Computed values

According to rev-vdW-DF2, an ordered monolayer of the amine C4H11N (R-NH2 → RNH2*, R = butyl) on clean hexagonal La2O3(0001) (3.74 molecules per nm², 2 per cell) (remark: not checked against measurements) has a reaction energy per molecule (from the uncoated surface and the gas, negative if favourable) of -0.98 eV and a reaction energy per area (from the uncoated surface and the gas, negative if favourable) of -3.7 eV/nm².

According to BEEF-vdW on rev-vdW-DF2 geometries, an ordered monolayer of the thiol C11H22S (R-SH → RS* + ½ H2, R = undec-10-enyl) on pristine Co(0001) (3.81 molecules per nm², 1 per cell) (remark: not checked against measurements) has a reaction energy per molecule (from the uncoated surface and the gas, negative if favourable) of -1.93 eV and a work function of the uncoated surface of 5.14 eV.

According to BEEF-vdW on rev-vdW-DF2 geometries, an ordered monolayer of the phosphonic acid C12H27O3P (R-PO(OH)2 → RPO3* + H2, R = dodecyl) on pristine Ir(111) (3.93 molecules per nm², 1 per cell) (remark: not checked against measurements; a thicker slab probably binds a little more strongly) has a reaction energy per molecule (from the uncoated surface and the gas, negative if favourable) of -1.15 eV.

At the r2SCAN+rVV10 on rev-vdW-DF2 geometries level, an ordered monolayer of the carboxylic acid C13H26O2 (R-COOH → RCOO* + ½ H2, R = dodecyl) on bare Ti(0001) (5.39 molecules per nm², 2 per cell) (remark: not checked against measurements; r2SCAN+rVV10's magnetism here may be an artefact; a carboxylate has bent over, and binds through its carbon too; without spin, though the layer may be magnetic) shows a reaction energy per molecule (from the uncoated surface and the gas, negative if favourable) of -5.96 eV.

At the r2SCAN+rVV10 on rev-vdW-DF2 geometries level, an ordered monolayer of the alcohol C4H10O (R-OH → RO* + ½ H2, R = butyl) on clean (100) facet of TiN (3.74 molecules per nm², 1 per cell) (remark: not checked against measurements) shows a reaction energy per molecule (from the uncoated surface and the gas, negative if favourable) of -1.78 eV and a work function of the uncoated surface of 2.80 eV.

According to r2SCAN+rVV10 on rev-vdW-DF2 geometries, an ordered monolayer of the phosphonic acid C10H6F17O3P (R-PO(OH)2 → RPO3H* + ½ H2, R = 1H,1H,2H,2H-perfluorodecyl) on pristine Ni(111) (2.75 molecules per nm², 1 per cell) (remark: not checked against measurements) has a reaction energy per molecule (from the uncoated surface and the gas, negative if favourable) of -2.36 eV and a work function of the uncoated surface of 5.01 eV.

According to BEEF-vdW on rev-vdW-DF2 geometries, an ordered monolayer of the thiol C4H10S (R-SH → RS* + H*, R = butyl, H* on a surface anion) on bare RuO2(110) (2.55 molecules per nm², 1 per cell) (remark: not checked against measurements; r2SCAN+rVV10's magnetism here may be an artefact; without spin, though the layer may be magnetic) has a reaction energy per molecule (from the uncoated surface and the gas, negative if favourable) of -2.02 eV.

At the BEEF-vdW on rev-vdW-DF2 geometries level, an ordered monolayer of the phosphonic acid C11H26NO3P (R-PO(OH)2 → RPO3H* + H*, R = 11-aminoundecyl, H* on a surface anion) on clean α-Al2O3(0001) surface (2.56 molecules per nm², 1 per cell) (remark: not checked against measurements; protons moved, so the layer isn't quite the equation's product; includes a rearrangement of the surface) shows a reaction energy per molecule (from the uncoated surface and the gas, negative if favourable) of -4.71 eV.

According to BEEF-vdW on rev-vdW-DF2 geometries, an ordered monolayer of the amine C12H27N (R-NH2 → RNH2*, R = dodecyl) on pristine Pt(111) (4.28 molecules per nm², 2 per cell) (remark: not checked against measurements) has a reaction energy per molecule (from the uncoated surface and the gas, negative if favourable) of -1.23 eV and a work function of the uncoated surface of 5.92 eV.

At the BEEF-vdW on rev-vdW-DF2 geometries level, an ordered monolayer of the carboxylic acid C8H8O2 (R-COOH → RCOO* + H*, R = benzyl, H* on a surface anion) on bare rutile SnO2(110) (3.11 molecules per nm², 2 per cell) (remark: not checked against measurements; sensitive to the slab's thickness) shows a reaction energy per molecule (from the uncoated surface and the gas, negative if favourable) of -2.37 eV.

According to r2SCAN+rVV10 on rev-vdW-DF2 geometries, an ordered monolayer of the amine C18H39N (R-NH2 → RNH2*, R = octadecyl) on pristine Ag(111) (4.63 molecules per nm², 1 per cell) (remark: not checked against measurements) has a reaction energy per molecule (from the uncoated surface and the gas, negative if favourable) of -2.00 eV and a work function of the uncoated surface of 4.53 eV.

According to r2SCAN+rVV10 on rev-vdW-DF2 geometries, an ordered monolayer of the carboxylic acid C12H24O2 (R-COOH → RCOO* + H*, R = undecyl, H* on a surface anion) on clean wz-ZnO(10-10) surface (3.98 molecules per nm², 2 per cell) (remark: not checked against measurements) has a reaction energy per molecule (from the uncoated surface and the gas, negative if favourable) of -3.07 eV.

At the r2SCAN+rVV10 on rev-vdW-DF2 geometries level, an ordered monolayer of the thiol C12H10S (R-SH → RS* + ½ H2, R = biphenyl-4-yl) on pristine Ta(110) (4.35 molecules per nm², 2 per cell) (remark: not checked against measurements) shows a reaction energy per molecule (from the uncoated surface and the gas, negative if favourable) of -3.69 eV and a work function of the uncoated surface of 5.00 eV.

At the rev-vdW-DF2 level, an ordered monolayer of the alkene C6H12 (Si-H* + R-CH=CH2 → Si-CH2CH2R*, R = butyl) on H-passivated Si(110) surface with one H per top-layer Si (3.19 molecules per nm², 2 per cell) (remark: not checked against measurements) shows a reaction energy per molecule (from the uncoated surface and the gas, negative if favourable) of -1.59 eV and a reaction energy per area (from the uncoated surface and the gas, negative if favourable) of -5.1 eV/nm².

At the BEEF-vdW on rev-vdW-DF2 geometries level, an ordered monolayer of the thiol C11H24S (R-SH → RS* + H*, R = undecyl, H* on a surface anion) on bare AlN(10-10) (4.32 molecules per nm², 2 per cell) (remark: not checked against measurements) shows a reaction energy per molecule (from the uncoated surface and the gas, negative if favourable) of -3.36 eV.

According to BEEF-vdW on rev-vdW-DF2 geometries, an ordered monolayer of the thiol C7H8S (R-SH → RS* + ½ H2, R = benzyl) on pristine W(110) (4.04 molecules per nm², 2 per cell) (remark: not checked against measurements) has a reaction energy per molecule (from the uncoated surface and the gas, negative if favourable) of -2.07 eV.